crystal	symmetry	method	remark	largest atomic moment [μB]	magnetisation [T]	lead of parallel spins over the best other order [meV per magnetic atom]
EuTaO4	P2/c	r²SCAN	the magnetic order is undecided	5.94	0.00	0.0